{"formula": "Mg at the coherent interface of Ir(111) with Ru(0001)", "case": "most stable site, one solute atom per 0.77 nm², matched at 1:1 surface cells, rotated by 0°, Ru strained by 0.5% and 0.5%", "xc": "r²SCAN", "remark": "an idealized interface, with no sites tried inside the Ru", "r_min(Mg–Ir) measured from the solute [Å]": 2.72, "net Bader charge of the Mg solute [e]": 1.64, "magnesium solute atomic volume from Voronoi analysis [Å³]": 14.5}